DFT results

Compound; Method; Nickel-iodine distance in the activated complex (bond being broken) [angstrom]; Magnitude of the imaginary frequency at the transition state in the rigid-slab approximation [cm⁻¹]; q_ads(TS), net Bader charge [e]; Change in forward activation energy on including zero-point energy [eV]
splitting of surface-bound NiI2 into surface-bound NiI and one iodine adatom on the nickel/silicon-terminated (010) face of NiSi (b the shortest axis, c the longest); rev-vdW-DF2; 3.10; 24; -0.76; -0.01